Simulation summary

At the ωB97X-D3(BJ) level, the product complex of the gas-phase ligand exchange MoO2I2 + Zn(C2H5)2 → MoO2(C2H5)I + Zn(C2H5)I (singlet) shows a d(Zn–I) for the bond formed by the reaction of 2.45 Å and a Zn-I MBO (bond formed on reaction) of 0.98.

At the ωB97X-D3(BJ) level, gaseous ZnI2⁻ (doublet, anion of: zinc diiodide) shows a distance between the central Zn atom and a coordinating I atom of 2.614 Å and a θ_I-Zn-I of 118 degrees.